Computed values

formula & system & theory & remark & quadrupole coupling C_Q of ¹⁷O [MHz] \\
\hline
a-InGaZnO$_4$ model prepared by cooling at 3 K/ps & O atom (bonded to 2 Ga and 2 Zn at 1.91 to 2.14 Å), defect-free quenched configuration #7 & r2SCAN with semicore states & such values missed their lab check; a learned potential made the glass & 3.31 \\